According to ωB97M-V/C-PCM//B3LYP-D4, the aqueous oxidation of the Si-Si bond of SiF3-SiH3 (a cluster model of silicon) by H2O2 with HF (3 further explicit waters, etchant at 1 mol/L, its parts already together, multistep oxidation) (remark: this method missed its lab check; the change with temperature is unreliable) has a base-10 logarithm of the per-bond Eyring rate in s⁻¹ at 80 °C and a pre-associated etchant concentration of 1 mol L⁻¹ of 0.1.

According to LC-ωPBE-D3(BJ)/SMD//B3LYP-D4, the aqueous cleavage of the Si-Si bond of SiH(OH)2-SiH3 (a cluster model of silicon) by water (helped by NH3) (3 further explicit waters, etchant at 1 mol/L, associative path) (remark: this method missed its lab check; the change with temperature is unreliable) has a log10 k (Eyring, per bond, k in s⁻¹, 80 °C, 1 M etchant) of 1.8.

According to LC-ωPBE-D3(BJ)/SMD//B3LYP-D4, the aqueous oxidation of the Ge-Si bond of Ge(OH)-Si at a corner of a ten-atom cage cut from silicon and capped with H, as on a (111) face, with Si elsewhere (a cluster model of SiGe) by peracetic acid (microsolvated by 3 additional H2O, c(etchant) = 1 mol/L, oxidation in multiple steps) (remark: this method missed its lab check; the change with temperature is unreliable; ωB97M-V's barriers for Ge and SiGe are far above those from measured etch rates) has a log10 k (Eyring, per bond, k in s⁻¹, 80 °C, 1 M etchant) of -3.3.

At the LC-ωPBE-D3(BJ)/SMD//B3LYP-D4 level, the aqueous cleavage of the Si-O bond of Si(CH=CH2)(CH3)2-OSiH3 (a cluster model of a silylated oxide or low-k film) by water (direct mechanism in pure water, no adduct, 3 extra explicit H2O) (remark: this method missed its lab check; the change with temperature is unreliable) shows a log10(k_Eyring/s⁻¹) per bond at 80 °C in pure water of -8.9 and a log10(k_Eyring/s⁻¹) per bond at 160 °C in pure water of -6.7.

At the r²SCAN-D4/SMD//B3LYP-D4 level, the rupture of the Si–F bond on acid (H3O⁺) hydrolysis of Si(OH)3-F in water (4 additional explicit water molecules, 1 M etchant, associative mechanism) (remark: this method missed its lab check; the change with temperature is unreliable; probably too high, as the hydronium must stay beside the bond) shows a log10 k (Eyring, per bond, k in s⁻¹, 80 °C, 1 M etchant) of -0.6 and a log10 k (Eyring, per bond, k in s⁻¹, 160 °C, 1 M etchant) of -0.1.

According to PBE0-D3(BJ)/SMD//B3LYP-D4, the aqueous cleavage of the Si-O bond of Si(OH)3-OGe(OH)3 (a cluster model of SiGe's oxide) by HF2⁻ with NH4⁺ (3 further explicit waters, etchant at 1 mol/L, its parts already together, associative path) (remark: this method missed its lab check; the change with temperature is unreliable) has a base-10 logarithm of the per-bond Eyring rate in s⁻¹ at 80 °C and a pre-associated etchant concentration of 1 mol L⁻¹ of 4.7.

At the LC-ωPBE-D3(BJ)/SMD//B3LYP-D4 level, aqueous-phase rupture of the Si–O linkage by the OH⁻ ion in a silylated oxide or low-permittivity film modeled as the cluster Si(CH2CH2CF3)(CH3)2-OSiH3 (3 additional explicit water molecules, 1 M etchant, associative mechanism) (remark: this method missed its lab check; the change with temperature is unreliable) shows a log10 k (Eyring, per bond, k in s⁻¹, 80 °C, 1 M etchant) of -0.7.

According to r²SCAN-D4/SMD//B3LYP-D4, Si-C scission of Si(OH)3-C6H5 by HF2⁻ in water, modelling a low-k film before or after plasma exposure (3 additional explicit water molecules, 1 M etchant, associative mechanism) (remark: this method missed its lab check; the change with temperature is unreliable) has a log10 k (Eyring, per bond, k in s⁻¹, 80 °C, 1 M etchant) of -3.6.